When an O vacancy near the interface in HfO₂/SiO₂/Si(001) (0.5 Å into the amorphous SiO2 from interface 2, the first interface of SiO2 with HfO2, at a site bonded to 2 Hf + 1 Si) is calculated with HISS (remark: one site in one model; the defect moves or rebonds away from this site; the same calculation in HSE06 missed its lab check), the energy of the +2/0 charge transition level above the valence-band maximum of silicon is 1.10 eV.
When interstitial H near the interface of Hf0.5Zr0.5O2/SiO2 on Si(001) (1.0 Å into the Si from interface 1, the upper (001) face of Si against SiO2, bonded to 2 Si at charge +1, bonded to 1 Si at charge -1) is calculated with r2SCAN (remark: one site in one model; a metastable level in HSE06; a lower state of another sort isn't counted; not converged with the cell's size; its depth differs with its charge; the same calculation in HSE06 missed its lab check), the energy of the 0/-1 charge transition level above the valence-band maximum of silicon is 0.11 eV.